Simulation summary

According to rev-vdW-DF2, the reaction SiH* → H* + Si* on Si-terminated MnP-type RhSi(011) (axes b < a < c) (remark: this method missed its lab check) has an activation barrier from the adsorbed reactant of 0.35 eV. At the rev-vdW-DF2 level, the elementary step SiH(CH<sub>3</sub>)<sub>2</sub>* + * → SiHCH<sub>3</sub>* + CH<sub>3</sub>* on Ru(0001) (remark: this method missed its lab check) shows an activation barrier from the adsorbed reactant of 0.38 eV. At the optB88-vdW//rev-vdW-DF2 level, Al(CH<sub>3</sub>)F* dissociation to Al(CH<sub>3</sub>)* + F* at the (111) surface of rhodium (remark: the same calculation in rev-vdW-DF2 missed its lab check) shows an activation barrier from the adsorbed reactant of 1.43 eV. According to optB88-vdW//rev-vdW-DF2, the reaction Mo((CH3)3CN)2(N(CH3)2)2* → Mo((CH3)3CN)(N(CH3)2)2* + (CH3)3CN* on Si-terminated hexagonal MoSi2(10-11) (remark: the same calculation in rev-vdW-DF2 missed its lab check; the saddle has no imaginary mode on a rigid slab) has an activation barrier from the adsorbed reactant of 0.67 eV and an energy of the transition state relative to the gas-phase reactant of -1.74 eV. According to rev-vdW-DF2, CH<sub>3</sub>NH* dissociation to CH<sub>2</sub>NH* + H* at the (110) surface of tungsten (remark: this method missed its lab check) has an activation barrier from the adsorbed reactant of 0.62 eV. At the RPBE//rev-vdW-DF2 level, loss of one H atom from adsorbed W(CH<sub>3</sub>) to the surface, forming W(CH<sub>2</sub>)* and H*, on Si-terminated WSi<sub>2</sub>(112) in the tetragonal phase (remark: the barrier may be too low, as DFT didn't follow the whole path) shows an activation barrier from the adsorbed reactant of 0.91 eV. At the rev-vdW-DF2 level, the surface dissociation step RhCl(PF3)* + * → Rh(PF3)* + Cl* on Al/Rh-terminated RhAl(110) (remark: this method missed its lab check; the saddle has no imaginary mode on a rigid slab) shows an activation barrier from the adsorbed reactant of 0.35 eV. According to RPBE//rev-vdW-DF2, Al(C<sub>2</sub>H<sub>5</sub>)<sub>2</sub>F* → Al(C<sub>2</sub>H<sub>5</sub>)F* + C<sub>2</sub>H<sub>5</sub>* on Al-terminated Al<sub>3</sub>Ta(110) has an activation barrier from the adsorbed reactant of 0.03 eV and an energy of the transition state relative to the gas-phase reactant of -0.64 eV. According to rev-vdW-DF2, the reaction Al(N(CH3)2)2(EtCp)* → Al(N(CH3)2)(EtCp)* + N(CH3)2* on Al/Co-terminated CoAl(110) (remark: this method missed its lab check) has an activation barrier from the adsorbed reactant of 0.94 eV and an energy of the transition state relative to the gas-phase reactant of -2.46 eV. According to rev-vdW-DF2, the surface step SiH(ads) → H(ads) + Si(ads) on Mo<sub>3</sub>Si(110) with Si termination (remark: this method missed its lab check) has an activation barrier from the adsorbed reactant of 0.29 eV. According to rev-vdW-DF2, the reaction Mo(HN(CH3)2)(N(CH3)2)2(NH)* → Mo(N(CH3)2)2(NH)* + HN(CH3)2* on Mo/N-terminated β-Mo2N(001) (remark: this method missed its lab check; the barrier may be too low, as DFT didn't follow the whole path) has an activation barrier from the adsorbed reactant of 0.87 eV. According to RPBE//rev-vdW-DF2, Al(CH<sub>3</sub>)<sub>3</sub>F* → Al(CH<sub>3</sub>)<sub>2</sub>F* + CH<sub>3</sub>* on Al-terminated RuAl(100) (remark: the saddle has no imaginary mode on a rigid slab) has an activation barrier from the adsorbed reactant of 0.05 eV. According to optB88-vdW//rev-vdW-DF2, the reaction HCHO* → CH2* + O* on Ni/Si-terminated NiSi(010) (axes b < a < c) (remark: the same calculation in rev-vdW-DF2 missed its lab check) has an activation barrier from the adsorbed reactant of 1.30 eV and an energy of the transition state relative to the gas-phase reactant of -1.07 eV. At the rev-vdW-DF2 level, the reaction CH2NH* → CH2* + NH* on Cu(111) (remark: this method missed its lab check) shows an activation barrier from the adsorbed reactant of 1.54 eV and an energy of the transition state relative to the gas-phase reactant of 0.79 eV. According to r2SCAN+rVV10//rev-vdW-DF2, the reaction step Ta(NH<sub>3</sub>)F(ad) → Ta(NH<sub>2</sub>)(HF)(ad) over ε-TaN(10-11) with nitrogen termination (remark: the same calculation in rev-vdW-DF2 missed its lab check) has an activation barrier from the adsorbed reactant of 2.16 eV. At the rev-vdW-DF2 level, the dissociation of Al(N(CH<sub>3</sub>)<sub>2</sub>)2Cl* into Al(N(CH<sub>3</sub>)<sub>2</sub>)2* and Cl* on Al/Sc-terminated Al<sub>3</sub>Sc(111) (remark: this method missed its lab check) shows an activation barrier from the adsorbed reactant of 0.46 eV and an energy of the transition state relative to the gas-phase reactant of -1.67 eV. According to optB88-vdW//rev-vdW-DF2, the surface reaction SiCl<sub>2</sub>N(CH<sub>3</sub>)<sub>2</sub>(a) → N(CH<sub>3</sub>)<sub>2</sub>(a) + SiCl<sub>2</sub>(a) over Si-terminated PtSi(011) (axes b < a < c) (remark: the same calculation in rev-vdW-DF2 missed its lab check) has an activation barrier from the adsorbed reactant of 0.67 eV. At the optB88-vdW//rev-vdW-DF2 level, acac ligand transfer from adsorbed Pt(acac)2 to the Pt(111) surface leaving adsorbed Pt(acac) (acac: acetylacetonate) (remark: the same calculation in rev-vdW-DF2 missed its lab check; DFT didn't follow the whole path; the saddle is mainly another motion than the bond's breaking) shows an activation barrier from the adsorbed reactant of 1.06 eV and an energy of the transition state relative to the gas-phase reactant of -1.56 eV. According to r2SCAN+rVV10//rev-vdW-DF2, the reaction C2H2* → CHC* + H* on Co(0001) (remark: the same calculation in rev-vdW-DF2 missed its lab check) has an activation barrier from the adsorbed reactant of 1.16 eV and an energy of the transition state relative to the gas-phase reactant of -1.95 eV. According to r2SCAN+rVV10//rev-vdW-DF2, the dissociation of adsorbed SiO into adsorbed O and Si on Ir(211) (remark: the same calculation in rev-vdW-DF2 missed its lab check; the saddle has no imaginary mode on a rigid slab) has an activation barrier from the adsorbed reactant of 1.52 eV and an energy of the transition state relative to the gas-phase reactant of -3.19 eV. At the RPBE//rev-vdW-DF2 level, H atom transfer from adsorbed CHOH to the Al-terminated Al<sub>3</sub>Ti(110) surface, leaving HCO* shows an activation barrier from the adsorbed reactant of 0.70 eV. According to optB88-vdW//rev-vdW-DF2, the dissociation of adsorbed CH<sub>3</sub>CH(CH<sub>2</sub>)CH<sub>2</sub> into adsorbed CH<sub>3</sub>C(CH<sub>2</sub>)CH<sub>2</sub> and H on the Al/Ir-terminated IrAl(110) surface (remark: the same calculation in rev-vdW-DF2 missed its lab check) has an activation barrier from the adsorbed reactant of 0.84 eV. At the optB88-vdW//rev-vdW-DF2 level, the reaction cyclo[CCCHCHCH]* → CCHCHCHC* on Ru/Si-terminated CsCl-type RuSi(110) (remark: the same calculation in rev-vdW-DF2 missed its lab check) shows an activation barrier from the adsorbed reactant of 0.93 eV. At the RPBE//rev-vdW-DF2 level, the cleavage of adsorbed SiBr<sub>2</sub>I into adsorbed SiBr<sub>2</sub> and one I adatom on the Si-terminated (021) face of TiSi<sub>2</sub> in the C49 structure (lattice constants ordered a < c < b) (remark: the surface itself rearranges; a bond is so stretched that an adsorbate may be little more than its pieces; a lower path, on which other bonds change too, may exist; the barrier may be far too high, as the path may not begin at the reactant's lowest pose) shows an activation barrier from the adsorbed reactant of 0.11 eV.